{"formula": "amorphous InGaZnO₄ with a low mass density of 4.75 g cm⁻³", "case": "Zn atom (bonded to 4 O; 3.59 Å from the defect) at interstitial H (charge -1; as H on metal; nearest metals In at 1.7 Å, In at 3.0 Å, Ga at 3.2 Å, In at 3.3 Å and Zn at 3.6 Å)", "xc": "r2SCAN meta-GGA", "remark": "not checked against measurements; a learned potential made the glass; usually not the lowest form at this charge; without the cell's charged background, about 0.2 eV higher per unit of positive charge; with the core hole its sign may differ", "Zn 1s binding energy shift in the initial-state approximation, relative to the Zn mean in the pristine film [eV]": -0.28, "initial-state zinc 1s core-electron binding energy minus that of the same atom without the defect [eV]": 0.00}
{"formula": "In-Ga-Zn oxide (amorphous, 5:1:6 metal atomic ratio)", "case": "Zn atom (bonded to 4 O; 3.27 Å from the defect) at an O vacancy holding one H (charge -1; as H on metal; the missing O was bonded to 4 In; nearest metals In at 1.7 Å, In at 2.2 Å, In at 2.3 Å, In at 2.6 Å and In at 3.7 Å)", "xc": "r2SCAN meta-GGA", "remark": "not checked against measurements; a learned potential made the glass; it may ionize in a larger cell; metals trap two of the electrons, and in HSE06 such forms are almost never as stable as charge +1; without the cell's charged background, about 0.2 eV higher per unit of positive charge; with the core hole its sign may differ", "Zn 1s binding energy shift in the initial-state approximation, relative to the Zn mean in the pristine film [eV]": 0.02, "initial-state zinc 1s core-electron binding energy minus that of the same atom without the defect [eV]": -0.21}
{"formula": "In-Ga-Zn oxide (amorphous, 4:2:3 metal atomic ratio)", "case": "Zn atom (bonded to 4 O; to 5 O without the defect; 2.93 Å from the defect) at an O vacancy holding one H (charge -1; as H on metal; the missing O was bonded to 1 In, 1 Ga and 2 Zn; nearest metals Ga at 1.7 Å, Zn at 2.1 Å, In at 2.5 Å, Zn at 2.9 Å and Zn at 3.5 Å)", "xc": "r2SCAN meta-GGA", "remark": "not checked against measurements; a learned potential made the glass; it may ionize in a larger cell; metals trap two of the electrons, and in HSE06 such forms are almost never as stable as charge +1; without the cell's charged background, about 0.2 eV higher per unit of positive charge; with the core hole its sign may differ", "Zn 1s binding energy shift in the initial-state approximation, relative to the Zn mean in the pristine film [eV]": 0.07, "initial-state zinc 1s core-electron binding energy minus that of the same atom without the defect [eV]": 0.21}
{"formula": "In-Ga-Zn oxide (amorphous, 1:3:6 metal atomic ratio)", "case": "Zn atom (bonded to 3 O and 1 H; to 4 O without the defect; 1.85 Å from the defect) at an O vacancy holding two H (charge +2; as one H on metal and a hydroxyl; the missing O was bonded to 1 In, 1 Ga and 2 Zn; nearest metals Ga at 1.9 Å, Zn at 2.0 Å, Zn at 2.2 Å, In at 3.1 Å and Ga at 3.5 Å)", "xc": "r2SCAN meta-GGA", "remark": "not checked against measurements; a learned potential made the glass; without the cell's charged background, about 0.2 eV higher per unit of positive charge; with the core hole its sign may differ", "Zn 1s binding energy shift in the initial-state approximation, relative to the Zn mean in the pristine film [eV]": 1.17, "initial-state zinc 1s core-electron binding energy minus that of the same atom without the defect [eV]": 0.95}